[PBE0-D3(BJ)//ωB97X-D3(BJ)] gaseous WFCl2⁻, quintet, anion of: dichlorofluorotungsten (remark: a ground state's spin is unsure): electronic energy difference (triplet minus quintet) = 0.25 eV
[r2SCAN-D4//ωB97X-D3(BJ)] gaseous MoMe3⁻, quintet, anion of: trimethylmolybdenum (remark: the triplet is spin-contaminated, so the true gap may differ much; a ground state's spin is unsure): electronic energy difference (triplet minus quintet) = -0.08 eV
[B2GP-PLYP-D3(BJ)//ωB97X-D3(BJ)] gaseous OsF4, name: osmium tetrafluoride (remark: a ground state's spin is unsure): electronic energy difference (triplet minus quintet) = 0.06 eV
[r2SCAN-D4//ωB97X-D3(BJ)] gaseous Mo(OAc)3⁻, quintet, anion of: tris(acetato)molybdenum: electronic energy difference (triplet minus quintet) = 0.56 eV